With LDA, we obtain for Sn-doped t-ZrO<sub>2</sub> (P42/nmc, 37.5% Sn on cation sites) (stress-free, one quasi-random Zr20Sn12O64 cell) (remark: not checked against measurements) a shortest edge of the pseudocubic cell of 5.038 Å, a middle edge of the pseudocubic cell of 5.042 Å and a longest edge of the pseudocubic cell of 5.233 Å.

With r²SCAN, we obtain for the tetragonal (P42/nmc) phase of HfO<sub>2</sub> doped with Sm on 6.25% of cation sites, with 1.56% of the O sites vacant for charge compensation (stress-free, one quasi-random Hf30Sm2O63 cell) (remark: not checked against measurements; the tetragonal cell is distorted, and is tetragonal only on average) a shortest edge of the pseudocubic cell of 5.094 Å, a middle edge of the pseudocubic cell of 5.119 Å and a longest edge of the pseudocubic cell of 5.166 Å.

Calculations on antipolar orthorhombic (Pbca) ZrO2 with Er on 12.5% of the cation sites and compensating vacancies on 3.12% of the O sites (stress-free, one quasi-random Zr28Er4O62 cell) with r²SCAN (remark: not checked against measurements) yield a shortest edge of the pseudocubic cell of 5.103 Å, a middle edge of the pseudocubic cell of 5.149 Å and a longest edge of the pseudocubic cell of 5.269 Å.

Calculations on the tetragonal (P42/nmc) phase of ZrO<sub>2</sub> doped with Co on 9.38% of cation sites, with 4.69% of the O sites vacant for charge compensation (stress-free, one quasi-random Zr29Co3O61 cell) with LDA (remark: not checked against measurements) yield a shortest edge of the pseudocubic cell of 5.014 Å, a middle edge of the pseudocubic cell of 5.020 Å and a longest edge of the pseudocubic cell of 5.075 Å.

With r²SCAN, we obtain for the polar Pca2₁ phase of Hf<sub>0.5</sub>Zr<sub>0.5</sub>O<sub>2</sub> with 6.25 cat.% Sc and compensating vacancies on 1.56% of O sites (clamped to the polar phase's (001) plane at 0% biaxial strain, in its own lowest orientation, one quasi-random Hf15Zr15Sc2O63 cell) (remark: not checked against measurements) a shortest edge of the pseudocubic cell of 5.051 Å, a middle edge of the pseudocubic cell of 5.088 Å and a longest edge of the pseudocubic cell of 5.257 Å.

Calculations on monoclinic ZrO<sub>2</sub>, space group P21/c, with Y on 12.5% and W on 6.25% of cation sites (stress-free, one quasi-random Zr26Y4W2O64 cell) with r²SCAN (remark: not checked against measurements) yield a shortest edge of the pseudocubic cell of 5.177 Å, a middle edge of the pseudocubic cell of 5.243 Å and a longest edge of the pseudocubic cell of 5.346 Å.

Calculations on Ba-doped orthorhombic Pbcn HfO<sub>2</sub> with 3.12% of cation sites doped and charge-compensating O vacancies on 1.56% of O sites (clamped to the polar phase's (001) plane at -1% biaxial strain, in its own lowest orientation, one quasi-random Hf31BaO63 cell) with r²SCAN (remark: not checked against measurements) yield a shortest edge of the pseudocubic cell of 4.983 Å, a middle edge of the pseudocubic cell of 5.216 Å and a longest edge of the pseudocubic cell of 5.699 Å.

Calculations on the nonpolar orthorhombic Pbcn polymorph of HfO<sub>2</sub> in which V occupies 6.25% of the metal positions and N occupies 3.12% of the anion positions (stress-free, one quasi-random Hf30V2O62N2 cell) with r2SCAN+rVV10 (remark: not checked against measurements) yield a shortest edge of the pseudocubic cell of 4.880 Å, a middle edge of the pseudocubic cell of 5.171 Å and a longest edge of the pseudocubic cell of 5.701 Å.